SevenNet-0 (machine-learned potential) run on Sc2ZrNiCu2Ga3 (Cm, No. 8) finished: shear modulus (Hill average) = 17.61 GPa, Young's modulus (Hill average) = 50.04 GPa, highest zone-centre vibration of the computed cell = 209.0 cm⁻¹, energy relative to the Amm2 order = 0.444 meV/atom, Poisson's ratio (Hill average) = 0.421, longitudinal speed of sound in a polycrystal = 4.436 km/s
PBEsol run on Ba3Al3CdAu4 (Cm, No. 8) finished: formation energy = -0.56 eV/atom